r²SCAN with HSE06 band edges gives a ruthenium interstitial defect in cubic O3SrTi (remark: a lower state may be missing) a ZPL (h⁺ capture at q = +1) of 2.01 eV, a lattice relaxation energy for hole capture by the +1 charge state of 0.83 eV, an average vibrational quantum for hole capture by a center of charge +1 of 67 meV, a lower-bound Huang-Rhys factor for capture of a hole by the defect with charge +1 of 12.5, a classical barrier height Eb for nonradiative h⁺ capture at q = +1 of 0.41 eV and an emission bandwidth at 300 K for hole capture by a center of charge +1 of 0.60 eV.
transition-state theory on RPBE//r²SCAN+rVV10 predicts that the etch step HBr(g) → Br (on 1 Al) + H (on 1 O) (HBr splitting its H-Br bond, starting over Al and O) on a-Al2O3 with F at an areal density of 7.2 × 10¹⁴ cm⁻² (simulation cell of 1.11 nm²) (remark: not checked against measurements; a lower path may exist; a surface atom is also pulled from its site; one patch of a glass that a learned potential made; the surface is metastable, as it has a lower form) has a decadic logarithm of the barrier-crossing frequency per vacant site in s⁻¹ from the gas at 1 Torr and 600 °C of 1.6, a log₁₀[k(25 °C)/s⁻¹] for reaction from the adsorbed complex of 5.9 and a log₁₀[k(250 °C)/s⁻¹] for reaction from the adsorbed complex of 9.0.
RPBE gives Al3Sc [Pm-3m, No. 221] (L12-ordered, fully relaxed [110] tensile test) a tensile stress (true) at 15% extension of 8.76 GPa, a tensile stress (true) at 17.5% extension of 9.07 GPa, a tensile stress (true) at 20% extension of 8.97 GPa and a tensile stress (true) at 22.5% extension of 5.39 GPa.
DD-RSH-CAM predicts that a gallium-on-silicon substitution in sinoite (N2OSi2) (remark: a further charge may be stable; a lower state may be missing; this method missed its lab check) has a most positive stable charge of 1 e and a lowest value of q among the stable charge states of -3 e.
ωB97X-D3(BJ) predicts that gaseous IrCp(NMe3)⁺ (doublet, rearranged, cation of: (cyclopentadienyl)(trimethylamine)iridium) has a shortest d(Ir–C) of 2.128 Å and a d(Ir–N) of 2.077 Å.
DFT-r2SCAN gives an O atom (bonded to 1 In and 3 Zn; 3.29 Å from the defect) at interstitial H (charge -1; as a hydroxyl; nearest metals Zn at 2.5 Å, Zn at 2.6 Å, In at 2.6 Å, In at 2.8 Å and Ga at 2.8 Å) in amorphous In-Ga-Zn oxide (In:Ga:Zn = 2:1:1) (remark: not checked against measurements; a learned potential made the glass; metals trap two of the electrons, and in HSE06 such forms are almost never as stable as charge +1; includes a lasting rearrangement of the glass; without the cell's charged background, about 0.2 eV higher per unit of positive charge; with the core hole its sign may differ) an initial-state O 1s core-level binding energy shift relative to the O average in the defect-free film of 0.32 eV and a change in the atom's initial-state O 1s binding energy on introducing the defect of 0.15 eV.
harmonic transition-state theory on optB88-vdW//rev-vdW-DF2 predicts that the Langmuir–Hinshelwood step Zn(C2H5)2F* + RuOF3* → RuO(C2H5)F3* + Zn(C2H5)F* on Ru(0001) (remark: the same calculation in rev-vdW-DF2 missed its lab check on barriers; further bonds break past the saddle) has a common logarithm of the rate constant of the forward reaction in s⁻¹ per site, at 200 °C and unit coverages of 6.0, a common logarithm of the rate constant of the forward reaction in s⁻¹ per site, at 300 °C and unit coverages of 7.1, a common logarithm of the rate constant of the forward reaction in s⁻¹ per site, at 400 °C and unit coverages of 8.0 and a log10 kb (s⁻¹ per site, unit coverages) at 300 °C of 3.3.
r²SCAN-D4//ωB97X-D3(BJ) gives dissociative electron attachment to gas-phase PH2(NH2) yielding H⁻ and PH(NH2) (remark: not checked against measurements; a structure keeps a stray imaginary mode) a thermodynamic energy threshold E_thr at 0 K of 2.34 eV.